Computed values

When an O atom (bonded to 1 Ga and 2 Zn; to 1 In and 2 Zn without the defect; 2.41 Å from the defect) at an O vacancy (charge +2; the missing O was bonded to 2 Ga and 1 Zn; nearest metals Ga at 1.8 Å, Ga at 2.0 Å, Zn at 2.3 Å, Zn at 3.0 Å and Zn at 3.7 Å) in amorphous InGaZnO4 of low density (5.24 g/cm³) is calculated with r²SCAN (remark: such values missed their lab check; a learned potential made the glass; includes a lasting rearrangement of the glass), the C_Q(¹⁷O) is 4.47 MHz and the electric-field-gradient (EFG) asymmetry η is 0.50. When the silicon self-interstitial in α-quartz silicon(IV) oxide (space group P3₂21) (charge +3, spin 1/2, about C1 symmetry, nucleus: Si with 4 O at 1.58 to 1.79 Å, part of the defect, 3.64 Å from the atom with the most spin) is calculated with r2SCAN on HSE06 geometries (remark: this charge is never the stable one), the ∫(ρ↑ − ρ↓) dV over the atom's Voronoi cell is 0.006 electrons.